{"compound": "MoO2(NO3)2", "space_group": "P21/c", "method": "r2SCAN+rVV10", "average net Bader charge per Mo atom [e]": 2.76, "average net Bader charge per N atom [e]": 0.91, "average net Bader charge per O atom [e]": -0.57}
{"compound": "Ta4ZnAlC2", "space_group": "P-6m2", "method": "r²SCAN", "average net Bader charge per Ta atom [e]": 1.20, "average net Bader charge per Zn atom [e]": -0.58, "average net Bader charge per Al atom [e]": -0.18, "average net Bader charge per C atom [e]": -2.02}
{"compound": "YO", "space_group": "#70", "method": "r²SCAN", "average net Bader charge per Y atom [e]": 1.53, "average net Bader charge per O atom [e]": -1.53}
{"compound": "Ba₃Ge₂Bi", "space_group": "#26", "method": "r²SCAN", "average net Bader charge per Ba atom [e]": 1.21, "average net Bader charge per Ge atom [e]": -1.05, "average net Bader charge per Bi atom [e]": -1.55}
{"compound": "Sc3Al3C2O5", "space_group": "P63/mmc", "method": "r²SCAN", "average net Bader charge per Sc atom [e]": 2.01, "average net Bader charge per Al atom [e]": 2.46, "average net Bader charge per C atom [e]": -2.81, "average net Bader charge per O atom [e]": -1.56}
{"compound": "BaCa5Mg4", "space_group": "P4/mmm", "method": "r²SCAN", "average net Bader charge per Ba atom [e]": 0.49, "average net Bader charge per Ca atom [e]": 0.98, "average net Bader charge per Mg atom [e]": -1.35}
{"compound": "BaSr2Al9", "space_group": "R-3m", "method": "r²SCAN", "average net Bader charge per Ba atom [e]": 1.06, "average net Bader charge per Sr atom [e]": 1.22, "average net Bader charge per Al atom [e]": -0.39}
{"compound": "C13H17BrN2O", "space_group": "P21", "method": "r2SCAN+rVV10", "average net Bader charge per C atom [e]": 0.21, "average net Bader charge per H atom [e]": 0.10, "average net Bader charge per O atom [e]": -1.12, "average net Bader charge per N atom [e]": -1.31, "average net Bader charge per Br atom [e]": -0.74}
{"compound": "Cu2TiTe3", "space_group": "C2/m", "method": "r²SCAN", "average net Bader charge per Cu atom [e]": 0.13, "average net Bader charge per Ti atom [e]": 1.49, "average net Bader charge per Te atom [e]": -0.58}
{"compound": "GaPSe4", "space_group": "C2/c", "method": "r2SCAN+rVV10", "average net Bader charge per Ga atom [e]": 1.10, "average net Bader charge per P atom [e]": 0.51, "average net Bader charge per Se atom [e]": -0.40}
{"compound": "Mo4Fe2C", "space_group": "Fd-3m", "method": "r²SCAN", "average net Bader charge per Mo atom [e]": 0.49, "average net Bader charge per Fe atom [e]": -0.17, "average net Bader charge per C atom [e]": -1.62}
{"compound": "C₁₂H₂₀ClN₅", "space_group": "#2", "method": "r2SCAN+rVV10", "average net Bader charge per C atom [e]": 0.51, "average net Bader charge per H atom [e]": 0.03, "average net Bader charge per N atom [e]": -1.28, "average net Bader charge per Cl atom [e]": -0.25}
{"compound": "ZrRh", "space_group": "#63", "method": "r²SCAN", "average net Bader charge per Zr atom [e]": 1.63, "average net Bader charge per Rh atom [e]": -1.63}
{"compound": "K3Pb2NpSe6", "space_group": "C2/m", "method": "r2SCAN+rVV10", "average net Bader charge per K atom [e]": 0.80, "average net Bader charge per Pb atom [e]": 0.97, "average net Bader charge per Np atom [e]": 1.91, "average net Bader charge per Se atom [e]": -1.04}
{"compound": "Cu₅GaGe", "space_group": "#63", "method": "r²SCAN", "average net Bader charge per Cu atom [e]": -0.03, "average net Bader charge per Ga atom [e]": 0.28, "average net Bader charge per Ge atom [e]": -0.11}
{"compound": "YIrAsO", "space_group": "#129", "method": "r²SCAN", "average net Bader charge per Y atom [e]": 2.13, "average net Bader charge per Ir atom [e]": -0.53, "average net Bader charge per As atom [e]": -0.17, "average net Bader charge per O atom [e]": -1.43}
{"compound": "Mg₂MnPd₅", "space_group": "#55", "method": "r²SCAN", "average net Bader charge per Mg atom [e]": 1.60, "average net Bader charge per Mn atom [e]": 0.82, "average net Bader charge per Pd atom [e]": -0.80}
{"compound": "Ta₅Ni", "space_group": "#12", "method": "r²SCAN", "average net Bader charge per Ta atom [e]": 0.19, "average net Bader charge per Ni atom [e]": -0.96}
{"compound": "Ti₅Ta₂Nb₅", "space_group": "#12", "method": "r²SCAN", "average net Bader charge per Ti atom [e]": 0.84, "average net Bader charge per Ta atom [e]": -0.63, "average net Bader charge per Nb atom [e]": -0.59}
{"compound": "TaCoCuAl", "space_group": "#216", "method": "r²SCAN", "average net Bader charge per Ta atom [e]": 1.02, "average net Bader charge per Co atom [e]": -1.60, "average net Bader charge per Cu atom [e]": -0.96, "average net Bader charge per Al atom [e]": 1.54}
{"compound": "CaUV₂O₉", "space_group": "#31", "method": "r²SCAN", "average net Bader charge per Ca atom [e]": 1.68, "average net Bader charge per U atom [e]": 3.09, "average net Bader charge per V atom [e]": 2.28, "average net Bader charge per O atom [e]": -1.04}
{"compound": "Y₂CdGe₂", "space_group": "#127", "method": "r²SCAN", "average net Bader charge per Y atom [e]": 1.59, "average net Bader charge per Cd atom [e]": -0.44, "average net Bader charge per Ge atom [e]": -1.37}
{"compound": "Nb₃Ni₆Al₂", "space_group": "#229", "method": "r²SCAN", "average net Bader charge per Nb atom [e]": 0.78, "average net Bader charge per Ni atom [e]": -0.93, "average net Bader charge per Al atom [e]": 1.63}
{"compound": "ZrPt₆Ga", "space_group": "#123", "method": "r²SCAN", "average net Bader charge per Zr atom [e]": 1.96, "average net Bader charge per Pt atom [e]": -0.49, "average net Bader charge per Ga atom [e]": 0.95}